Simulation summary

Compound	Case	Theory	Remark	Result
amorphous In-Zn oxide (In:Zn = 1:3)	O atom (of those within 4 Å) whose 1s level changes most at an O vacancy holding one H (charge -1; with two electrons trapped on metals)	LAK on r²SCAN geometries	such values missed their lab check; a learned potential made the glass; most sites may ionize in a larger cell; some sites aren't minima in HSE06; some sites include a lasting rearrangement of the glass; most sites are probably less stable than at charge +1	size of the quadrupole coupling C_Q of ¹⁷O (mean over the 3 sites where it's bonded to 1 In and 3 Zn) 2.42 MHz; size of the quadrupole coupling C_Q of ¹⁷O (mean over the 3 sites where it's bonded to 3 Zn) 3.73 MHz; size of the quadrupole coupling C_Q of ¹⁷O (mean over the 5 sites where it's bonded to 4 Zn) 2.34 MHz
amorphous phase of In-Ga-Zn-O with 1:3:6 cation stoichiometry	O atom (of those within 4 Å) whose 1s level changes most at interstitial H (charge -1)	DFT (r2SCAN)	such values missed their lab check; a learned potential made the glass; some sites include a lasting rearrangement of the glass; most sites probably have a lower form	size of the quadrupole coupling C_Q of ¹⁷O (mean over 32 sites) 3.81 MHz; size of the quadrupole coupling C_Q of ¹⁷O (lowest of 32 sites) 1.25 MHz; size of the quadrupole coupling C_Q of ¹⁷O (highest of 32 sites) 5.79 MHz; scatter (1σ) of the size of the quadrupole coupling C_Q of ¹⁷O (over 32 sites) 1.20 MHz; size of the quadrupole coupling C_Q of ¹⁷O (mean over the 5 sites where it's bonded to 2 Ga and 1 Zn) 4.72 MHz; size of the quadrupole coupling C_Q of ¹⁷O (mean over the 9 sites where it's bonded to 1 Ga and 2 Zn) 4.58 MHz
amorphous phase of In-Ga-Zn-O with 1:2:1 cation stoichiometry	hydroxyl's O at interstitial H (charge +1)	DFT (r2SCAN)	such values missed their lab check; a learned potential made the glass; some sites include a lasting rearrangement of the glass	size of the quadrupole coupling C_Q of ¹⁷O (mean over 32 sites) 6.08 MHz; size of the quadrupole coupling C_Q of ¹⁷O (lowest of 32 sites) 4.49 MHz; size of the quadrupole coupling C_Q of ¹⁷O (highest of 32 sites) 7.89 MHz; scatter (1σ) of the size of the quadrupole coupling C_Q of ¹⁷O (over 32 sites) 0.93 MHz; size of the quadrupole coupling C_Q of ¹⁷O (mean over the 8 sites where it's bonded to 2 Ga) 6.77 MHz; size of the quadrupole coupling C_Q of ¹⁷O (mean over the 5 sites where it's bonded to 1 Ga and 1 Zn) 5.90 MHz
a-InGaZnO4 at a low density of 5.24 g/cm³	hydroxyl's O at interstitial H (charge -1; with two electrons trapped on metals)	DFT (r2SCAN)	such values missed their lab check; a learned potential made the glass; some sites may ionize in a larger cell; some sites aren't minima in HSE06; most sites include a lasting rearrangement of the glass; most sites are probably less stable than at charge +1	size of the quadrupole coupling C_Q of ¹⁷O (mean over the 7 sites where it's bonded to 1 In and 1 Zn) 6.57 MHz; size of the quadrupole coupling C_Q of ¹⁷O (mean over the 4 sites where it's bonded to 1 In and 2 Zn) 5.97 MHz
a-GaZnO (Ga:Zn = 1:1)	O atom (of those within 4 Å) whose 1s level changes most at an O vacancy holding two H (charge 0)	LAK on r²SCAN geometries	such values missed their lab check; a learned potential made the glass; some sites include a lasting rearrangement of the glass	size of the quadrupole coupling C_Q of ¹⁷O (mean over 8 sites) 4.48 MHz; size of the quadrupole coupling C_Q of ¹⁷O (lowest of 8 sites) 2.40 MHz; size of the quadrupole coupling C_Q of ¹⁷O (highest of 8 sites) 5.21 MHz; scatter (1σ) of the size of the quadrupole coupling C_Q of ¹⁷O (over 8 sites) 0.99 MHz